Computed values

crystal	case	method	remark	length of the O–Si bond [Å]	bond length between surface O and adsorbate Si [Å]
am-SiO₂ with a surface OH concentration of 4.1 per nm²	surface O atom (bonded to Si, and to Si of the adsorbate; 0.4 Å below the adsorbate-free surface's top heavy atom) beside the adsorbed product of the step O-H* + SiH2(NEt2)2 → O-SiH2(NEt2)* + HNEt2, at a coverage of 0.69/nm²	r²SCAN+rVV10	one small patch, and a learned potential made the glass; the surface is metastable, as it has a lower form; the product may have lower forms	1.61	1.63